Simulation summary

Calculations on ZnCd3STe2Se in Pm, no. 6 with B3PW91 yield an E_mix (ref. Cd3ZnSTe3 and Cd3ZnSSe3, both Amm2) of 19.25 meV atom⁻¹.